Computed values

- Ga₁₂CoY₄ [Im3̄m], interstitial Be: r²SCAN ΔV on adding one Be atom 13.4 Å^3, change in the cell's net magnetic moment due to a single beryllium interstitial 0.00 Bohr magnetons
- Sc₂O₃ (scandia) [R3̄c], interstitial Be: r²SCAN ΔV on adding one Be atom 9.2 Å^3, change in the cell's net magnetic moment due to a single beryllium interstitial 0.00 Bohr magnetons
- gamma-Ni₃₁Si₁₂, interstitial Be: r²SCAN (remark: with one Ni atom pushed out of its site) ΔV on adding one Be atom 8.0 Å^3
- Ti2SiC [P63/mmc], interstitial Be: r²SCAN ΔV on adding one Be atom 4.9 Å^3, change in the cell's net magnetic moment due to a single beryllium interstitial 0.00 Bohr magnetons
- Pd₅Sr₂Li₅ [Pmmm], interstitial Be: r²SCAN (remark: with one Li atom pushed out of its site) ΔV on adding one Be atom 10.7 Å^3
- L12 trinickel silicide, interstitial Be: r²SCAN ΔV on adding one Be atom 11.0 Å^3, change in the cell's net magnetic moment due to a single beryllium interstitial 0.00 Bohr magnetons
- L12 AlCu₃, interstitial Be: r²SCAN ΔV on adding one Be atom 12.2 Å^3, change in the cell's net magnetic moment due to a single beryllium interstitial 0.00 Bohr magnetons
- L21 SnMnCo₂, interstitial Be: r²SCAN ΔV on adding one Be atom 15.2 Å^3, change in the cell's net magnetic moment due to a single beryllium interstitial 1.07 Bohr magnetons
- PbZr₃O [Cmcm], interstitial Be: r²SCAN (remark: with one O atom pushed out of its site) ΔV on adding one Be atom 17.8 Å^3
- WTa [Fd3̄m], interstitial Be: r²SCAN ΔV on adding one Be atom 12.0 Å^3, change in the cell's net magnetic moment due to a single beryllium interstitial 0.00 Bohr magnetons
- beta-silicon nitride, interstitial Be: r²SCAN ΔV on adding one Be atom 2.6 Å^3, change in the cell's net magnetic moment due to a single beryllium interstitial 0.00 Bohr magnetons